{"formula": "bare Cu(100)", "case": "surface Cu atom (bonded to 8 Cu, and to Si of the adsorbate; level with the adsorbate-free surface's top heavy atom) beside reacted SiH4 (split into SiH2 (on Cu) and 2 × H (on Cu)), coverage 0.99 per nm²", "xc": "r2SCAN+rVV10", "remark": "other products may be lower", "minimum bond distance r_min(Cu–Cu) [Å]": 2.49, "longest Cu–Cu bond length [Å]": 2.52, "interatomic distance of the Cu-Si bond (substrate to adsorbate) [Å]": 2.46}